DFT results

r2SCAN gives the (01-15) surface plane of titanium tungsten carbide (Ti$_{3}$W$_{4}$C$_{7}$) in R-3m a surface energy per unit area of 3.1 J m⁻².